First-principles data

Formula & Space group & System & Theory & Remark & Result \\
\hline
monoclinic CsTlHgS2 & #13 & - & PBEsol & - & formation energy -0.56 eV per atom \\
tetragonal RuIn3 & #136 & - & PBEsol & - & volume 22.0 Å³ per atom \\
Ca2PdO4 & Cmmm & - & PBEsol & - & elastic Debye temperature 496.6 K \\
tetragonal CaPtZnAl2 & #107 & - & r2SCAN & - & resistivity from phonons at 300 K (in the basal plane) 12.83 μΩ cm; resistivity from phonons at 300 K (along c) 19.00 μΩ cm; electron-phonon coupling constant λ 0.476; electrons' mean free path at 300 K 8.012 nm \\
tetragonal Ge5C3 & #115 & - & HLE17 & - & calculated band gap 0.00 eV \\
trigonal CdPb2Se3 & #164 & - & r2SCAN & - & hole mass (harmonic mean over directions) 0.388 m_e \\
Ta2CSn & R-3m & - & MACE-MPA-0 (machine-learned potential) & without LO-TO splitting & highest zone-center phonon 514 cm⁻¹ \\
orthorhombic Li3MgLa2Pd4 & #21 & - & optB88-vdW & - & density of states within about 0.4 eV of the Fermi level 0.432 states/eV per atom \\
YCu3Al2 & Cmmm & - & HSE06 & - & density of states within about 0.2 eV of the Fermi level 0.333 states/eV per atom \\
tetragonal ordered Ga0.8Al0.2N & #82 & - & r2SCAN & - & static dielectric constant 9.5 \\
monoclinic VNi & #11 & -0.8% strain applied along the [010] axis & HSE12s & - & calculated band gap 0.00 eV \\
tetragonal Rh2CuSi & #123 & - & vdW-DF3-opt1 & - & volume 12.6 Å³ per atom \\
rhombohedral nickel carbide & - & (10-10) in-plane biaxial strain of +2% & LDA & - & volume 9.4 Å³ per atom \\
rhombohedral KClF6 & #148 & uniaxially strained by +2.25% along [11-20], zero transverse strain & r²SCAN+D3(BJ) & - & lowest optical phonon at the zone centre (negative if imaginary) 63.46 cm⁻¹; mean electronic relative permittivity 2.479; long-wavelength refractive index (mean over directions) 1.574 \\
trigonal In2B4As3Sb3 & #156 & - & PET-MAD-S 1.6 (machine-learned potential) & - & elastic constant C44 35.23 GPa; Poisson's ratio (Hill average) 0.259; Vickers hardness (empirical estimate) 7.063 GPa; longitudinal speed of sound in a polycrystal 4.959 km/s; transverse speed of sound in a polycrystal 2.828 km/s; elastic Debye temperature 342.4 K \\
monoclinic B4N3P & #8 & - & PBEsol & - & bulk modulus 290 GPa \\